At the DFT (PBEsol) level, Co3GaC (Pm-3m, no. 221) shows a G_VRH of 116.4 GPa, a modulus of elasticity (Hill average) of 303.4 GPa, a second-order elastic constant C11 of 488.6 GPa, a second-order elastic constant C12 of 140.3 GPa, a second-order elastic constant C44 of 88.47 GPa and a Poisson's ratio (Voigt–Reuss–Hill average) of 0.303.

At the PET-OMat-S (machine-learned potential) level, Mo3Te4 (R-3) shows a G_VRH of 17.47 GPa, a modulus of elasticity (Hill average) of 45.22 GPa, a second-order elastic constant C11 of 54.31 GPa, a second-order elastic constant C12 of 18.67 GPa, a second-order elastic constant C13 of 30.78 GPa and a second-order elastic constant C33 of 67.80 GPa.

At the PET-OMat-S (machine-learned potential) level, Lu6MnAs2 (P-62m, no. 189) shows a G_VRH of 33.53 GPa, a modulus of elasticity (Hill average) of 85.12 GPa, a second-order elastic constant C11 of 102.2 GPa, a second-order elastic constant C12 of 52.38 GPa, a second-order elastic constant C13 of 42.42 GPa and a second-order elastic constant C33 of 80.93 GPa.

At the DFT (PBEsol) level, ScTlSe2 (R-3m) shows a G_VRH of 28.89 GPa, a modulus of elasticity (Hill average) of 72.62 GPa, a second-order elastic constant C11 of 86.14 GPa, a second-order elastic constant C12 of 25.23 GPa and a second-order elastic constant C13 of 33.50 GPa.

At the PET-OMAD-S+D3(BJ) (machine-learned potential) level, YScInN3 (Imm2, no. 44) shows a G_VRH of 108.6 GPa, a modulus of elasticity (Hill average) of 272.4 GPa, a Poisson's ratio (Voigt–Reuss–Hill average) of 0.254, a polycrystalline longitudinal sound velocity of 7.120 km s⁻¹, a S-wave velocity of the polycrystalline material of 4.089 km s⁻¹ and a Debye temperature (elastic) of 584.4 K.

At the SevenNet-l3i5 (machine-learned potential) level, KLaRu2O6 (P4/mmm, no. 123) shows a G_VRH of 58.60 GPa, a modulus of elasticity (Hill average) of 157.4 GPa, a second-order elastic constant C11 of 270.5 GPa, a second-order elastic constant C12 of 93.33 GPa, a second-order elastic constant C13 of 132.5 GPa and a second-order elastic constant C33 of 251.2 GPa.

At the DFT (PBEsol) level, Na3PSe4 (Pmn21) (on the lattice of Ag3PSe4) shows a G_VRH of 6.17 GPa, a modulus of elasticity (Hill average) of 17.40 GPa, a Poisson's ratio (Voigt–Reuss–Hill average) of 0.410, a polycrystalline longitudinal sound velocity of 3.306 km s⁻¹ and a S-wave velocity of the polycrystalline material of 1.291 km s⁻¹.

According to DFT (PBEsol), ThRhAs (F-43m, no. 216) (at the lattice parameters of ThRhSb) has a G_VRH of 23.13 GPa, a modulus of elasticity (Hill average) of 63.60 GPa, a second-order elastic constant C11 of 133.8 GPa, a second-order elastic constant C12 of 60.11 GPa, a second-order elastic constant C44 of 16.79 GPa and a Poisson's ratio (Voigt–Reuss–Hill average) of 0.375.